First-principles data

HSE06 gives the (100) surface of Cs2CuAuI6 (I4/mmm) (12.1 Å film) a computed smallest valence-to-conduction band gap at the same k-point of 1.411 eV.
HISS predicts that SrCa2In2Ge (Cmcm, No. 63) has a computed E_g of 0.00 eV.
PBEsol gives the (110) surface of TiPt2Al (P4/mmm) (4.0 Å film) a vacuum work function of 4.61 eV.
HISS predicts that BaNiGa2 (P2_1/m, No. 11) has an electronic DOS in a window of about ±0.4 eV centered on the Fermi energy of 0.449 states/eV per atom.